Simulation summary

r2SCAN + a Boltzmann size-effect model gives B20 cobalt monosilicide (monocrystalline with (110) top facet, current flow in the plane of that facet and normal to [001], zero surface specularity) (remark: not checked against measurements; its bulk resistivity comes from a calculation that missed its lab check; leaves out conduction by topological surface states) a line resistivity at 295 K (5 nm CD, aspect ratio 1) of 365 μΩ·cm, a line resistivity at 295 K (10 nm CD, aspect ratio 1) of 230 μΩ·cm and a line resistivity at 295 K (20 nm CD, aspect ratio 1) of 155 μΩ·cm.
RPBE + a Boltzmann size-effect model gives Heusler LiIrGa₂ (monocrystalline, zero surface specularity, mean over crystallographic orientations) (remark: not checked against measurements; its bulk resistivity comes from a calculation that missed its lab check) a line resistivity at 295 K (5 nm CD, aspect ratio 1) of 36.0 μΩ·cm, a line resistivity at 295 K (10 nm CD, aspect ratio 1) of 27.7 μΩ·cm, a line resistivity at 295 K (20 nm CD, aspect ratio 1) of 23.7 μΩ·cm and a line resistivity at 295 K (50 nm CD, aspect ratio 1) of 21.4 μΩ·cm.
RPBE + a Boltzmann size-effect model gives C15 ZrMo2 [Fd-3m] (averaged over orientations, single crystal with fully diffuse surfaces) (remark: not checked against measurements; its bulk resistivity comes from a calculation that missed its lab check) a line resistivity at 295 K (5 nm CD, aspect ratio 1) of 37.2 μΩ·cm, a line resistivity at 295 K (10 nm CD, aspect ratio 1) of 25.2 μΩ·cm, a line resistivity at 295 K (20 nm CD, aspect ratio 1) of 19.1 μΩ·cm and a line resistivity at 295 K (50 nm CD, aspect ratio 1) of 15.6 μΩ·cm.
r2SCAN + a Boltzmann size-effect model gives ditantalum silicide (Ta₂Si) [I4/mcm, No. 140] (monocrystalline with (110) top facet, current flow along [001], zero surface specularity) (remark: not checked against measurements; its bulk resistivity comes from a calculation that missed its lab check) a line resistivity at 295 K (5 nm CD, aspect ratio 1) of 45.5 μΩ·cm, a line resistivity at 295 K (10 nm CD, aspect ratio 1) of 37.0 μΩ·cm and a line resistivity at 295 K (20 nm CD, aspect ratio 1) of 32.4 μΩ·cm.